Computed values

BaZnBe2F8 (C2/m) | r2SCAN | mean Bader charge (Ba) 1.77 e | mean Bader charge (Zn) 1.55 e | mean Bader charge (Be) 1.78 e | mean Bader charge (F) -0.86 e
Na3Y3ThTe8 (R-3m, #166) | r²SCAN+rVV10 | mean Bader charge (Na) 0.86 e | mean Bader charge (Y) 1.87 e | mean Bader charge (Th) 2.06 e | mean Bader charge (Te) -1.28 e
NaCaBeSi2O6F (P212121) | r2SCAN | mean Bader charge (Na) 0.90 e | mean Bader charge (Ca) 1.66 e | mean Bader charge (Be) 1.77 e | mean Bader charge (Si) 3.32 e | mean Bader charge (O) -1.68 e | mean Bader charge (F) -0.91 e
β-MoSi2 | r2SCAN | mean Bader charge (Mo) 0.19 e | mean Bader charge (Si) -0.09 e